At the GGA-PBEsol level, As2O3 (P31c) (at 2.5 GPa) shows a minimum optical phonon frequency ω_min at the Γ point (imaginary modes negative) of 70.58 cm⁻¹, an orientationally averaged electronic relative permittivity ε_r,∞ of 5.271, a n_avg (long-wavelength limit, mean over directions) of 2.296 and a birefringence (n_e − n_o) of 0.265. As measured, As2O3 (claudetite) at ambient pressure has a refractive index of 1.92 (at 589 nm, anisotropic crystal). As measured, As2O3 (claudetite, P21/c) at ambient pressure has a size of the birefringence of 0.14 (greatest minus least index).
According to r2SCAN+rVV10, V2S3Te (P3m1) (on the lattice of Ge2S3Te) has a minimum optical phonon frequency ω_min at the Γ point (imaginary modes negative) of -118.0 cm⁻¹.
At the GGA-PBEsol level, tantalum titanium vanadium silicide (Ta2TiVSi4) (Pmm2) shows a minimum optical phonon frequency ω_min at the Γ point (imaginary modes negative) of 108.7 cm⁻¹.
According to r²SCAN, β-mercury(II) sulfide (-1% [001] uniaxial strain) has a minimum optical phonon frequency ω_min at the Γ point (imaginary modes negative) of 155.2 cm⁻¹.
At the optB88-vdW level, W3Te5Se (Cm) shows a minimum optical phonon frequency ω_min at the Γ point (imaginary modes negative) of 41.59 cm⁻¹.
At the GGA-PBEsol level, the Ca-La-Pd compound CaLaPd (I4mm) shows a minimum optical phonon frequency ω_min at the Γ point (imaginary modes negative) of 77.12 cm⁻¹, a basal-plane resistivity due to electron-phonon scattering at room temperature of 64.46 micro-ohm cm, a c-axis electron-phonon resistivity at room temperature of 95.30 micro-ohm cm, a λ_ep of 0.700 and an electronic mean free path ℓ at room temperature of 2.317 nm.
At the GGA-PBEsol level, rubidium beryllium phosphide (Rb4BeP2) (R-3m) shows a minimum optical phonon frequency ω_min at the Γ point (imaginary modes negative) of 42.37 cm⁻¹, a direction-averaged lattice contribution to the thermal conductivity at room temperature of 0.859 W/mK, an in-plane (⊥ c) lattice thermal conductivity at room temperature of 0.878 W/mK, a c-axis lattice thermal conductivity at room temperature of 0.821 W/mK and an average lattice thermal conductivity of the isotopically pure crystal at room temperature of 0.860 W/mK.
At the MACE-MPA-0 (machine-learned potential) level, pyrophanite (TiMnO3) (remark: not the ground state) shows a minimum optical phonon frequency ω_min at the Γ point (imaginary modes negative) of 151.4 cm⁻¹.
According to r²SCAN, barium gold zinc arsenide (Ba3Au2Zn2As4) (P-3m1) has a minimum optical phonon frequency ω_min at the Γ point (imaginary modes negative) of 34.53 cm⁻¹.
At the r²SCAN level, SrCa2SSe2 (Immm) (-3.6% (001) biaxial strain, out-of-plane dimension fixed) shows a minimum optical phonon frequency ω_min at the Γ point (imaginary modes negative) of 117.4 cm⁻¹, an orientationally averaged electronic relative permittivity ε_r,∞ of 4.984 and a n_avg (long-wavelength limit, mean over directions) of 2.232.
At the r²SCAN level, Zr3Sb2 (R-3m) shows a minimum optical phonon frequency ω_min at the Γ point (imaginary modes negative) of 17.59 cm⁻¹.
At the MACE-MPA-0 (machine-learned potential) level, MgAs2S6 (C2/m) shows a minimum optical phonon frequency ω_min at the Γ point (imaginary modes negative) of 52.53 cm⁻¹.
According to r²SCAN, RhIn2 (Cmc21) (-3% uniaxial strain along [001]) has a minimum optical phonon frequency ω_min at the Γ point (imaginary modes negative) of 30.78 cm⁻¹.
According to GGA-PBEsol, the V-Zn compound VZn3 (P63/mmc) has a minimum optical phonon frequency ω_min at the Γ point (imaginary modes negative) of 109.2 cm⁻¹.
According to HSE, the Pt-Zn-Al compound Pt4Zn3Al (I4/mmm) has a minimum optical phonon frequency ω_min at the Γ point (imaginary modes negative) of 70.55 cm⁻¹.
At the HSE level, MnPb2 (I4/mcm) shows a minimum optical phonon frequency ω_min at the Γ point (imaginary modes negative) of 31.74 cm⁻¹.
At the r²SCAN level, lanthanum cobalt tin silicide (LaCo2SnSi) (I4mm) (keeping the LaCo2SiGe lattice) shows a minimum optical phonon frequency ω_min at the Γ point (imaginary modes negative) of 147.9 cm⁻¹.
According to HSE, ordered Cd0.4Mg0.6S0.6Se0.4 (R3m) has a minimum optical phonon frequency ω_min at the Γ point (imaginary modes negative) of 28.34 cm⁻¹.
At the GGA-PBEsol level, rubidium sodium indium fluoride (Rb2NaInF6) (I4/m) (+3.6% (110) biaxial strain) shows a minimum optical phonon frequency ω_min at the Γ point (imaginary modes negative) of 30.78 cm⁻¹, an orientationally averaged electronic relative permittivity ε_r,∞ of 2.151 and a n_avg (long-wavelength limit, mean over directions) of 1.467.
At the HSE level, BaAg2SnS2Se2 (C2) (+1% (001) biaxial strain) shows a minimum optical phonon frequency ω_min at the Γ point (imaginary modes negative) of 34.99 cm⁻¹.
According to PET-MAD-S 1.6 (machine-learned potential), Cu2CdSiSeTe3 (Cm) (-3% [100] uniaxial strain) has a minimum optical phonon frequency ω_min at the Γ point (imaginary modes negative) of 43.44 cm⁻¹.
According to PET-OMat-S (machine-learned potential), MoHf2C3 (P3m1) has a minimum optical phonon frequency ω_min at the Γ point (imaginary modes negative) of 59.12 cm⁻¹.
At the r2SCAN+D3(BJ)-ATM level, ZnCd2C3N6 (C2/m) (+2% biaxial strain in the (010) plane) shows a minimum optical phonon frequency ω_min at the Γ point (imaginary modes negative) of 83.56 cm⁻¹, an orientationally averaged electronic relative permittivity ε_r,∞ of 4.269 and a n_avg (long-wavelength limit, mean over directions) of 2.066.
At the r²SCAN level, ordered Ba0.5Ca0.5IrGe3 (Amm2) (pressurized to 12 GPa) shows a minimum optical phonon frequency ω_min at the Γ point (imaginary modes negative) of 82.64 cm⁻¹.
At the GGA-PBEsol level, Ruddlesden-Popper dibarium stannate (I4/mmm) (strained +4.5% in shear between [001] and [100]) shows a minimum optical phonon frequency ω_min at the Γ point (imaginary modes negative) of 86.31 cm⁻¹.
At the DFT-LDA level, the Pt-Ag compound PtAg3 (Pm-3m) shows a minimum optical phonon frequency ω_min at the Γ point (imaginary modes negative) of 121.4 cm⁻¹.
According to HSE, BaMgB2O5 (C2) (+1% biaxial strain in the (100) plane) has a minimum optical phonon frequency ω_min at the Γ point (imaginary modes negative) of 95.97 cm⁻¹.
According to r²SCAN, ordered Ta0.25Nb0.75As0.5P0.5 (Cm) (-2.4% (001) biaxial strain) has a minimum optical phonon frequency ω_min at the Γ point (imaginary modes negative) of 140.4 cm⁻¹.
At the HISS level, spinel magnesium orthogermanate (+3% [001] uniaxial strain, lateral dimensions fixed) shows a minimum optical phonon frequency ω_min at the Γ point (imaginary modes negative) of 201.2 cm⁻¹.
At the PET-MAD-S 1.6 (machine-learned potential) level, the Li-Cu-Zn compound LiCuZn2 (P63/mmc) shows a minimum optical phonon frequency ω_min at the Γ point (imaginary modes negative) of -35.58 cm⁻¹.
At the PET-OMat-S (machine-learned potential) level, Pt5SiP (P4/mmm) shows a minimum optical phonon frequency ω_min at the Γ point (imaginary modes negative) of -94.91 cm⁻¹.
According to GGA-PBEsol, CaAuB (P-6m2) has a minimum optical phonon frequency ω_min at the Γ point (imaginary modes negative) of 148.4 cm⁻¹.